Computed values

Formula; Space group; Case; Method; Remark; Result
SrCaPI; R3m; -; HSE06+D3; -; enthalpy of formation -1.6 eV atom⁻¹
Zn9Ge8Ta2O30; R3; -; r2SCAN; -; "G 60 GPa; E-modulus 163 GPa"
InGa7O11F2; C2/m; -; r2SCAN; -; calculated energy band gap 2.9 eV
Ba2YBiO6; R-3; -; PBEsol, with faces that a learned potential relaxed and DFT didn't; -; E_f (5 nm NP, from slabs relaxed by MLIP, not DFT) -2.360 eV atom⁻¹
Pb3LaMo4O15N; P1; -; HSE06; -; calculated energy band gap 3.3 eV
CrZr30TiO15N33; P1; -; r2SCAN; -; atomic volume 13 A^3/atom
LiAlGeTe4; I-4; (100) surface, slab: large; learned potential, on a structure that it relaxed and DFT didn't; -; hydrogen adsorption energy predicted by a machine-learning interatomic potential on a structure optimised by the potential rather than by DFT 0.23 eV
Al2WO6; Pbcn; -; r2SCAN; -; "crystal density 6.49 g/cc; energy above the lowest-energy combination of other phases 22 meV/atom; cohesive energy of the solid 6.42 eV atom⁻¹"
Ti6MnCu4Cd2; I4/mmm; -; r2SCAN; -; "crystal density 6.93 g/cc; total DOS at the Fermi energy 0.52 per eV per atom"
Y3Ge5Br; Pmmn; -; r2SCAN+rVV10; -; atomic volume 22 A^3/atom
SrAl2ThO6; Cmcm; (201) surface; r2SCAN; may be polar; surface energy σ 1.9 J/m2
CaMgPd; Pnma; -; r2SCAN; -; "G 23 GPa; E-modulus 60 GPa"